{"compound": "hexagonal P5TaTi4", "space_group": "P-6m2", "method": "DFT-r2SCAN", "K_0 [GPa]": 156}
{"compound": "cubic AuBa2Bi", "space_group": "Fm-3m", "method": "DFT-r2SCAN", "Bader charge on Au [e]": -1.03}
{"compound": "trigonal BeF4Pb", "space_group": "P3221", "method": "DFT-PBE", "theoretical smallest valence-to-conduction band separation at the same k-point [eV]": 5.58}
{"compound": "orthorhombic AcSTe2", "space_group": "Cmcm", "method": "rev-vdW-DF2", "magnetic moment per atom [μB per atom]": 0.0}
{"compound": "orthorhombic In17Mo4S32", "space_group": "Cmm2", "method": "DFT-r2SCAN", "E_f [eV/atom]": -0.8}
{"compound": "orthorhombic Fr2PtTe2", "space_group": "Immm", "method": "optB86b-vdW", "magnetic moment per atom [μB per atom]": 0.0}
{"compound": "orthorhombic CuHMn2O6", "space_group": "Pmn21", "method": "DFT-r2SCAN", "magnetic moment per atom [μB per atom]": 0.0}
{"compound": "RaBaBr4", "space_group": "P4/mmm", "method": "an optimally tuned hybrid with spin-orbit coupling", "theoretical E_g [eV]": 7.3}
{"compound": "AuCu3-type In3Th", "measured": "density 9.25 g/cm³ (L12, 298 K, X-ray powder diffraction)", "method": "DFT-r2SCAN", "D_calc [g/cm3]": 9.08, "formation energy ΔE_cp relative to the most competing phases [meV per atom]": -127, "cohesive energy [eV/atom]": 3.74, "electronic density of states at the Fermi level N(E_F) [per eV per atom]": 0.57}
{"compound": "NdFeN2", "space_group": "P3121", "method": "DFT-r2SCAN", "atomic volume [Å3/atom]": 14}
{"compound": "LiPbBr3", "space_group": "Pnma", "method": "DFT-HSE06", "theoretical E_g [eV]": 4.0}
{"compound": "Li3Ni2GaGe2", "space_group": "R3m", "method": "DFT-r2SCAN", "magnetic moment per atom [μB per atom]": 0.0}
{"compound": "tetragonal Cu2LiNbSe4", "space_group": "I-4", "method": "DFT-HSE06", "theoretical E_g [eV]": 1.3}
{"compound": "hexagonal BCdLiO3", "method": "r²SCANh", "E_f [eV/atom]": -2.2}
{"compound": "NaCuMn3Se4", "space_group": "Cm", "method": "DFT-r2SCAN", "atomic volume [Å3/atom]": 24}
{"compound": "cubic AuF6FeRb2", "space_group": "Fm-3m", "method": "r²SCAN+U", "E_f [eV/atom]": -2.4}